formula, space group, case, theory, remark, result
ordered MgS₀.₅Te₀.₅, "R3m, #160", "neutral V_Te, supercell of 64 atoms", HSE06 hybrid DFT, -, calculated widest gap in the density of states around E_F 2.118 eV; calculated occupied-unoccupied gap 2.118 eV
ordered SnS₁.₅Se₀.₂₅Te₀.₂₅, "P3m1, #156", "Ta_Sn (site 4 of 4), sublattice concentration 1/16", r2SCAN+D3(BJ), -, substitution energy E_sub -1.45 eV
MnCoO₄, "Imma, #74", -, DFT (PBEsol), -, atomic volume 10.3 Å³/atom
Ta₃VN₄, "P-6m2, #187", -, SevenNet-0+D3(BJ) (machine-learned potential), -, K_0 327 GPa
CrFePd3Pt3, Amm2, -, PBEsol+DMFT, -, largest screened d-shell local moment in the paramagnetic phase 3.835 μ_B; largest instantaneous d-shell moment m_inst 4.014 μ_B
Na₆OTe₂, "P-3m1, #164", "neutral Teᵢ, supercell of 27 atoms", MS2, -, calculated widest gap in the density of states around E_F 1.755 eV; calculated occupied-unoccupied gap 1.755 eV
wollastonite-type CaGeO₃, -, "Cu_Ge (site 2 of 3), sublattice concentration 1/6", HSE06 hybrid DFT, -, cell length a 7.338 angstrom; lattice parameter b 7.584 angstrom; c 8.171 angstrom; avg. dopant–NN distance (4 neighbors) 1.808 angstrom; volumetric strain based on volume per atom 0.546 %
VMo₂, -, "slab model of the (010) surface, t_film ≈ 11 Å, surface ∥ parent {110}_cubic, outermost V → Nb", DFT (PBEsol), -, average nearest-neighbor distance 2.604 angstrom; z_max − z_min of the atomic positions 8.874 angstrom; separation between a replacement atom and the closest atom in the rest of the thin film 2.641 angstrom
ordered In₀.₂₅Ga₀.₂₅Al₀.₅N, "I-4, #82", "neutral V_Ga, 32-atom supercell, referenced to the pure elements", MACE-MPA-0 (machine-learned potential), -, defect formation enthalpy ΔH_f 6.88 eV
BiSbSeTe₂, -, "P_Sb in a sheet, sublattice concentration 1/7", r2SCAN meta-GGA, doubtful, ionisation energy 5.30 eV
SbSe₂, "P-3m1, #164", "nanosheet, thickness of 2 layers", HSE06+D3(BJ), -, density of states N(E) averaged over approximately E_F ± 0.2 eV 0.453 states/eV per atom
Ti₂ZnGa, "P4/mmm, #123", "neutral Ga_Ti, 32-atom supercell, referenced to the pure elements", r2SCAN meta-GGA, -, defect formation enthalpy ΔH_f 0.41 eV
Hf5Si3, P63/mcm, "Sc substituting for Hf (15-fold site), 10% Sc", DFT (PBEsol), -, density of states N(E) averaged over approximately E_F ± 0.4 eV 0.480 states/eV per atom
Ta₂MoGe₂Si₄ (001), "C2, #5", 6.6-Å-thick slab, r2SCAN+SOC, -, density of states N(E) averaged over approximately E_F ± 0.2 eV 0.721 states/eV per atom
Ir₃Si, "I4/mcm, #140", "Al_Ir (13-fold site), sublattice concentration 1/24", BEEF-vdW, -, density of states N(E) averaged over approximately E_F ± 0.4 eV 0.584 states/eV per atom
Cu3Au-type PdCu₃, -, "Re_Pd, sublattice concentration 1/8", DFT-LDA, doubtful: it includes the strain energy of another functional's geometry, substitution energy E_sub 2.53 eV
ordered Ga₀.₁₂₅Al₀.₈₇₅Sb, "P3m1, #156", -, DFT (PBEsol), -, calculated widest gap in the density of states around E_F 0.547 eV; calculated occupied-unoccupied gap 0.547 eV
PdNi₃GeSi₃, "R3, #146", -, rev-vdW-DF2, -, density of states N(E) averaged over approximately E_F ± 0.4 eV 0.402 states/eV per atom
ordered AlP₀.₅As₀.₂₅Sb₀.₂₅, "P3m1, #156", -, MACE-MPA-0 (machine-learned potential), -, "C44 32.03 GPa; Hill-averaged Poisson ratio 0.308; Vickers hardness (empirical model) 5.190 GPa; aggregate compressional wave velocity V_P 6.168 km/s; speed of sound (shear waves, polycrystal) 3.250 km/s; Θ_D (elastic) 378.3 K"
Ti₃Nb₂Ru₅, "P4/mmm, #123", -, r2SCAN meta-GGA, -, calculated energy gap 0.00 eV
Rb₂LiCrBr₆ (10-10), "P-3m1, #164", 6.3-Å-thick slab, r2SCAN+rVV10, -, total magnetic moment per atom 0.30 μB/atom
BaSr₂Pd, "Cmcm, #63", "Hf_Sr, sublattice concentration 1/12", HSE06 hybrid DFT, -, substitution energy E_sub 1.64 eV
MgCd₂Zn₃S₆, "Cm, #8", "neutral Fᵢ, 36-atom supercell, referenced to the pure elements", SevenNet-l3i5 (machine-learned potential), -, defect formation enthalpy ΔH_f -2.74 eV
WMo₂Al₈, "C2/m, #12", "Ga_Al (next to 8 Al, 3 Mo and 1 W), sublattice concentration 1/24", r2SCAN+SOC, -, density of states N(E) averaged over approximately E_F ± 0.4 eV 0.176 states/eV per atom